DFT results

| formula | space group | case | method | remark | result |
|---|---|---|---|---|---|
| amorphous oxide of Ga and Zn in the atomic ratio 2:1 | - | O atom (neighbours Ga at 1.86 Å (which has 4 O), Ga at 1.90 Å (5 O), Ga at 2.04 Å (5 O); 3.81 Å from the defect) at an O vacancy (charge 0; the missing O was bonded to 3 Ga; nearest metals Ga at 1.4 Å, Ga at 1.6 Å, Ga at 2.3 Å, Zn at 3.2 Å and Ga at 3.3 Å) | LAK with a full core hole on r2SCAN geometries | such values missed their lab check; a learned potential made the glass | shift of the onset of the O K-edge absorption (relative to the same atom without the defect) -0.26 eV; shift of the centroid of the O K-edge absorption (relative to the same atom without the defect) 0.10 eV |
| bare Al(111) | - | Cl atom (in BCl2; bonded to B) of the adsorbed product of the step BCl3 → BCl2* + Cl*, coverage 0.91 per nm² | RPBE ΔSCF on r2SCAN+rVV10 geometries | not checked against measurements; the product may have lower forms | core-level Cl 2p3/2 binding-energy shift (relative to Cl bonded to B in gaseous BCl3, after adding the adsorbate-free surface's work function) -3.87 eV |
| gas-phase abstraction Rh(MeCp)(chd) + Cl → Rh(cyclo[CH2CHCHCHCHCH])(MeCp) + HCl | - | chd: 1,3-cyclohexadiene | transition-state theory with Eckart tunneling on r2SCAN-D4//ωB97X-D3(BJ) | not checked against measurements; in ωB97M-V at 300 °C it's limited by collisions, so only an upper bound; overstated, as the saddle lies below the reactants | log10 of the rate constant in cm³ molecule⁻¹ s⁻¹ (100 °C, high-pressure limit) -9.4; log10 of the rate constant in cm³ molecule⁻¹ s⁻¹ (200 °C, high-pressure limit) -9.4; log10 of the rate constant in cm³ molecule⁻¹ s⁻¹ (300 °C, high-pressure limit) -9.3; log10 of the rate constant in cm³ molecule⁻¹ s⁻¹ (400 °C, high-pressure limit) -9.3 |
| α-quartz SiO₂ | - | Hf-on-Si substitution complexed with a F-on-O substitution, in its lowest form at each charge | DD-r2SCAN | not checked against measurements | transition level above valence band (+1/-1) 7.00 eV; pressure coefficient of the transition level's height above the valence band (+1/-1) 76 meV/GPa; pressure coefficient of the transition level's depth below the conduction band (+1/-1) 53 meV/GPa |
| SiH3 adsorbed on Si-terminated PtSi(011) (axes b < a < c) precovered with 17.7 Pt per nm² | - | 1.58 nm² cell | rev-vdW-DF2 | a bond is so stretched that an adsorbate may be little more than its pieces | shortest bond from adsorbate Si to surface Pt 2.29 Å; shortest bond from adsorbate H to surface Pt 1.64 Å; longest Si-H bond length within the adsorbate 1.57 Å |
| Mo-O bond-breaking step in wet etching of MoO₃ (modeled by the MoO₂(OH)-OMoO₂OH cluster) by liquid water | - | 2 further explicit waters, in pure water, hydrolysis | PBE0-D3(BJ)/SMD//B3LYP-D4 | this method missed its lab check; includes the metal's uptake of water; the metal may hold too few waters; forms with a further bridge, which can be much lower, were left out | Gibbs energy of the reactant complex relative to the separated reactants (25 °C) 2.8 kJ/mol; Gibbs energy of the transition state relative to the separated reactants (Mo-O breaks, 25 °C) 39.5 kJ/mol; Gibbs energy of the product complex relative to the separated reactants (25 °C) 3.5 kJ/mol |
| GaSb (F-43m) with Zn on 6.25% of the Ga sites (1.1×10²¹ cm⁻³) | - | periodic array of neutral dopants, at the undoped r2SCAN+rVV10 lattice, no spin-orbit coupling | LAK on r2SCAN geometries | the same calculation in HSE06 missed its lab check | rise of the absorption edge 0.689 eV; optical effective mass of the holes 0.355 m_e; unscreened plasma energy 2.07 eV |
| Co(EtCp)2 adsorbed on Si-terminated CoSi2(111) precovered with 6.1 Co per nm² | - | 1.49 nm² cell | RPBE//rev-vdW-DF2 | the same calculation in rev-vdW-DF2 missed its lab check on clean surfaces; includes a transfer of charge that depends on the cell, and is probably overstated; it binds differently on the clean surface | change in adsorption energy from the clean surface (positive if weaker) 0.42 eV |
| ZrSiO₄ | I4₁/amd | N-on-O substitution complexed with an Al-on-Si substitution, charge +3, spin 1/2, about C1 symmetry, nucleus: O with 1 N at 1.16 Å and 2 Zr at 2.44 to 2.65 Å, 1.16 Å from the atom with the most spin | hybrid DFT (HSE06) | - | principal ¹⁷O hyperfine value (smallest in size) 27.7 MHz; principal ¹⁷O hyperfine value (middle in size) 41.0 MHz; principal ¹⁷O hyperfine value (largest in size) -105 MHz; core-polarization part of the isotropic ¹⁷O hyperfine coupling 32.5 MHz |
| rhombohedral LaAlO3 | R-3c | vanadium (V, which isn't a vacancy) on Al's site, net spin 2 μB at charge 0 and 3 μB at charge -1 | DD-r2SCAN | - | mass-weighted displacement ΔQ between the charge states (0/-1) 1.72 amu^½ Å; largest displacement of an atom between the charge states (0/-1) 0.07 Å |
| monoclinic HfO₂ | P2₁/c | interstitial Ni, net spin 1 μB at charge -1 and 0 μB at charge -2 | DFT (r2SCAN) | one charge is never the lowest (negative U); from an extrapolated curve; such values missed their lab check | relaxation energy (charge -2, from the geometry of charge -1) 1.06 eV |
| amorphous oxide of Ga and Zn in the atomic ratio 1:2 | - | O atom (bonded to 4 Zn at 1.95 to 2.01 Å), defect-free, quenched sample 7 | r2SCAN with semicore states | such values missed their lab check; a learned potential made the glass | quadrupole coupling C_Q of ¹⁷O 1.72 MHz |
| (100) facet of AgCl | - | reaction Ag* + Cl* + THF(g) → Ag vacancy + AgCl(THF)(g) at a top Ag atom (originally bonded to 4 Cl), 1.81 nm² cell | r2SCAN+rVV10 | not checked against measurements; the whole slab distorted, so it may not be the real surface | overall reaction energy per atom removed 1.96 eV |
| ordered Hf₀.₅Zr₀.₅O₂ | Pc | Y-on-Hf substitution complexed with a Sr-on-Hf substitution, polar orthorhombic phase, Hf and Zr in alternate (001) planes, charge -1, atom: Y with 8 O at 2.11 to 2.61 Å, part of the defect | r2SCAN ΔSCF | such values missed their lab check, which had only other elements | core-level Y 3d binding-energy shift (relative to Y on Hf's site at charge -1) 0.10 eV; initial-state part of the Y 3d shift (relative to Y on Hf's site at charge -1) 0.10 eV; final-state (screening) part of the Y 3d shift (relative to Y on Hf's site at charge -1) 0.00 eV |
| ZrC | Fm3̄m | vacancy-assisted Sc migration, on Zr's site, paired with a vacancy of Zr | PBEsol on r2SCAN geometries | the same calculation in r2SCAN missed its lab check; a lower path may be missing | activation energy of diffusion at a fixed vacancy concentration 4.65 eV |
| reactant complex of the gas-phase ligand exchange Hf(N(CH3)2)3Cp + Zn(C2H5)2 → Hf(N(CH3)2)2(C2H5)Cp + Zn(N(CH3)2)(C2H5) | - | singlet | r2SCAN-D4//ωB97X-D3(BJ) | not checked against measurements | enthalpy at 298 K relative to the separated reactants -38.7 kJ/mol |